Simulation summary

r2SCAN gives Be on Ga's site next to P on N's site in wurtzite GaN (P63mc) (charge 0, Cs symmetry, local vibrational mode: the 5th highest of 6, in a phonon gap) an inclination to the c axis of the motion of the beryllium atom in the defect of 38 degrees.

r2SCAN gives the Si–Si complex (Si_Ge–Si_Ge) in α-quartz germanium dioxide (No. 152) (charge 0, C1 symmetry, local vibrational mode: the 10th highest of 16, in a phonon gap) a vibration angle from the c-axis for the other defect Si atom of 61 degrees.

r2SCAN gives the B–Si complex (B_Al–Si_Al) in aluminum nitride (AlN) (charge +1, C1 symmetry, local vibrational mode: the highest of 4) (remark: may lie within the host's longitudinal optical band) an inclination to the c axis of the motion of the boron atom in the defect of 70 degrees.